crystal, symmetry, case, method, remark, result
InGaZnO4, P2/m, "W on Ga's site, with its cations ordered, net spin 0 μB at charge +3 and 1 μB at charge +2", DFT (r2SCAN), "such barriers missed their lab check, and real ones can be far lower", "classical hole-capture energy barrier from the crossing of the configuration-coordinate curves, initial charge +2 0.07 eV"
wurtzite ZnO, -, "zinc vacancy, N↑ − N↓ equivalent to 2 μB at q = 0 and 1 μB at q = -1", HISS, "from an extrapolated curve; such barriers missed their lab check, and real ones can be far lower", "classical electron trapping barrier from configuration-coordinate potential energy curves, defect charge 0 before capture 0.25 eV; classical hole-capture energy barrier from the crossing of the configuration-coordinate curves, initial charge -1 0.05 eV"
diamond cubic Si, -, "substitutional manganese, N↑ − N↓ equivalent to 4 μB at q = -1 and 5 μB at q = -2", HISS, "such barriers missed their lab check, and real ones can be far lower", "classical electron trapping barrier from configuration-coordinate potential energy curves, defect charge -1 before capture 0.06 eV; activation barrier for capture of an electron at charge -1, Marcus model 0.06 eV; Marcus hole-capture barrier, q = -2 2.34 eV"
monoclinic HfO2, -, "carbon at an interstitial site, total spin moment of 0 μB in the 0 charge state and 1 μB in the -1 charge state, with a metastable structure in the -1 charge state", HISS, "a lower electronic state was found; one charge is never the lowest (negative U); the host also self-traps holes; such barriers missed their lab check, and real ones can be far lower", "classical hole-capture energy barrier from the crossing of the configuration-coordinate curves, initial charge -1 1.57 eV; Marcus hole-capture barrier, q = -1 1.23 eV"
4H-SiC, "P6_3mc, no. 186", "defect pair of a chlorine atom occupying a carbon lattice site and a carbon vacancy, h-site C next to h-site C, N↑ − N↓ equivalent to 1 μB with defect charge 0 and 0 μB with defect charge -1", hybrid DFT (HSE06), "such barriers missed their lab check, and real ones can be far lower", "classical electron trapping barrier from configuration-coordinate potential energy curves, defect charge 0 before capture 0.01 eV; activation barrier for capture of an electron at charge 0, Marcus model 0.01 eV"
β-Si3N4, -, "mercury atom occupying a silicon lattice site, N↑ − N↓ equivalent to 1 μB at q = -1 and 0 μB at q = -2", hybrid DFT (HSE06), "from an extrapolated curve; such barriers missed their lab check, and real ones can be far lower", "classical hole-capture energy barrier from the crossing of the configuration-coordinate curves, initial charge -2 0.53 eV"
beta-Ga2O3, "C2/m, no. 12", "oxygen vacancy, at the O site with 3 Ga neighbors (average distance 1.91 Å), spin moment 1 μB in the +1 charge state and 0 μB in the 0 charge state, with the 0 charge state in a metastable structure", HISS, "one charge is never the lowest (negative U); the host also self-traps holes; such barriers missed their lab check, and real ones can be far lower", "classical hole-capture energy barrier from the crossing of the configuration-coordinate curves, initial charge 0 0.78 eV; Marcus hole-capture barrier, q = 0 0.79 eV"
hexagonal GaN, -, "gallium vacancy, N↑ − N↓ equivalent to 1 μB at q = -2 and 0 μB at q = -3", HISS, "such barriers missed their lab check, and real ones can be far lower", "classical electron trapping barrier from configuration-coordinate potential energy curves, defect charge -2 before capture 0.15 eV; activation barrier for capture of an electron at charge -2, Marcus model 0.17 eV; Marcus hole-capture barrier, q = -3 1.29 eV"
baddeleyite (ZrO2), -, "zirconium vacancy, N↑ − N↓ equivalent to 1 μB at q = -3 and 0 μB at q = -4", hybrid DFT (HSE06), "one charge is never the lowest (negative U); the carrier changes its orbital on the way; such barriers missed their lab check, and real ones can be far lower", "classical electron trapping barrier from configuration-coordinate potential energy curves, defect charge -3 before capture 0.51 eV; activation barrier for capture of an electron at charge -3, Marcus model 0.69 eV"
HfZrO4, Pc, "vacancy of O, on the O site with 2 Hf + 1 Zr neighbours at a mean 2.11 Å, net spin 0 μB at charge +2 and 1 μB at charge +1", hybrid DFT (HSE06), "from an extrapolated curve; such barriers missed their lab check, and real ones can be far lower", "classical electron trapping barrier from configuration-coordinate potential energy curves, defect charge +2 before capture 0.12 eV"
HfSiO4, I41/amd, "vacancy of Hf, net spin 0 μB at charge -2 and 1 μB at charge -3", HISS, "a lower electronic state was found; one charge is never the lowest (negative U); one vibration describes it poorly; such barriers missed their lab check, and real ones can be far lower", "classical electron trapping barrier from configuration-coordinate potential energy curves, defect charge -2 before capture 0.00 eV; activation barrier for capture of an electron at charge -2, Marcus model 0.05 eV; classical hole-capture energy barrier from the crossing of the configuration-coordinate curves, initial charge -3 0.29 eV; Marcus hole-capture barrier, q = -3 0.14 eV"
alpha-Al2O3, -, "cobalt at an interstitial site, N↑ − N↓ equivalent to 2 μB at q = +1 and 1 μB at q = 0", DD-r2SCAN, "one charge is never the lowest (negative U); from an extrapolated curve; such barriers missed their lab check, and real ones can be far lower", "classical electron trapping barrier from configuration-coordinate potential energy curves, defect charge +1 before capture 0.28 eV; activation barrier for capture of an electron at charge +1, Marcus model 0.25 eV"
alpha-quartz SiO2, P3221, "Sn on Si's site, net spin 0 μB at charge 0 and 1 μB at charge -1", hybrid DFT (HSE06), "the same atoms are lower as another defect; one vibration describes it poorly; such barriers missed their lab check, and real ones can be far lower", "classical electron trapping barrier from configuration-coordinate potential energy curves, defect charge 0 before capture 0.00 eV; activation barrier for capture of an electron at charge 0, Marcus model 0.01 eV"
zinc-blende GaAs, F-43m, "interstitial Ir, net spin 1 μB at charge +2 and 2 μB at charge +1", DFT (r2SCAN), "the spin is unsure; from an extrapolated curve; such barriers missed their lab check, and real ones can be far lower", "classical hole-capture energy barrier from the crossing of the configuration-coordinate curves, initial charge +1 0.00 eV"
wurtzite AlN, "P6_3mc, no. 186", "nitrogen on the aluminum site, total spin moment of 1 μB in the +3 charge state and 0 μB in the +2 charge state, with a metastable structure in the +2 charge state", HISS, "such barriers missed their lab check, and real ones can be far lower", "classical hole-capture energy barrier from the crossing of the configuration-coordinate curves, initial charge +2 0.00 eV; Marcus hole-capture barrier, q = +2 0.00 eV"